crystal, space group, method, result
H1 I1 N2 Sr4, R-3m, r2SCAN shifted to the HSE06 gap, refractive index at long wavelengths 2.21; electronic permittivity 4.86; refractive index at 589 nm 2.36; birefringence at long wavelengths 0.061; birefringence at 589 nm 0.091; Abbe number 8.8
Ba1 Cl6 Os1, R-3m, r2SCAN+rVV10 shifted to the HSE06 gap, refractive index at 589 nm (across c) 2.32; refractive index at 589 nm (along c) 2.34
Cs3 F2 H1, P-3m1, r2SCAN+rVV10, calculated band gap 3.58 eV
Ba3Ta2Se9, P21/c, r2SCAN+rVV10, mean Bader charge (Ba) 1.50 e; mean Bader charge (Ta) 1.88 e; mean Bader charge (Se) -0.92 e
CuSc5Se8, F-43m, r²SCAN, mean Bader basin volume (Cu) 16.3 Å³; mean Bader basin volume (Sc) 11.2 Å³; mean Bader basin volume (Se) 33.6 Å³
B3 W2, Imm2, r²SCAN, "electrons per atom (filled shells, W 5d) 4.9; band centre from the Fermi level (filled shells, W 5d) -4.39 eV; electrons per atom (filled shells, B 2p) 2.5; band centre from the Fermi level (filled shells, B 2p) -5.98 eV"
Au3 Cu1 La4, Pmm2, r²SCAN, width of hyperbolic range 0.00 eV; mean interband ε2 from 800 to 2500 nm 39
BiInTeS2, P21/m, r2SCAN+rVV10, elastic constant (C11) 62.4 GPa; elastic constant (C12) 17.5 GPa; elastic constant (C13) 16.5 GPa; elastic constant (C22) 89.5 GPa; elastic constant (C23) 19.1 GPa; elastic constant (C33) 49.1 GPa